{"formula": "RbZn2ScS4", "sg": "P-3m1", "xc": "HSE06", "computed direct band gap [eV]": 3.29}
{"formula": "CsMgSb", "sg": "P4/nmm", "xc": "r2SCAN+rVV10", "ρ_calc [g/cc]": 4.33, "energy relative to the most stable decomposition products [meV atom⁻¹]": -102, "energy of cohesion [eV per atom]": 2.55}
{"formula": "anti-La2O3-type Mg3N2", "xc": "a calculation of effective masses (r2SCAN on HSE06's structure, without spin-orbit coupling)", "averaged hole mass from the r2SCAN meta-GGA [mₑ]": 0.79, "electron density-of-states effective mass [mₑ]": 0.21, "lightest principal electron mass [mₑ]": 0.18, "largest principal value of the conduction-band effective mass tensor [mₑ]": 0.24, "CB to CB+1 separation ΔE at the CBM k-point [eV]": 3.40, "density of states effective mass of holes m_dh [mₑ]": 1.88}
{"formula": "Mg2CdZn3", "sg": "P63/mmc", "xc": "r²SCAN", "spectral bandwidth of optical hyperbolicity [eV]": 0.00, "chroma": 1, "CIELAB L*": 92, "colour coordinate a*": 0.00, "CIE b*": -1, "minimum principal-axis plasma energy ħω_p,min [eV]": 5.36}